First-principles data

According to DFT (PBEsol), RuO₃ (space group R3̄c, No. 167) has an energy of formation of -0.8 eV/atom.
At the DFT (PBEsol) level, Hf₂ZrTiO₈ (space group P4̄2m, No. 111) ((001) in-plane biaxial strain of +1%, no out-of-plane cell relaxation) shows a mean distance to the nearest neighbour of 2.000 Å, a shortest distance from Zr to its first shell of neighbours of 2.098 Å and a longest distance from Zr to its first shell of neighbours of 2.343 Å.